Computed values

Q: What does rVV10 give for orthorhombic ReVMo2S8 (#44)?
A: The atomic volume is 18.2 Å³/atom.

Q: What does DFT (LDA) give for MoSn3S6Se2 (C2/m)?
A: The computed E_gap is 0.00 eV.

Task: estimate the DFT-PBEsol result for hexagonal ZrHfSiP (#187).
Answer: DOS within ~0.2 eV of EF 0.658 states/eV per atom

Task: estimate the DFT-HSE06 result for monoclinic Au2AgCsSe2 (#12) (C2/m order with 67% unlike pairs).
Answer: atomic volume 34.9 Å³/atom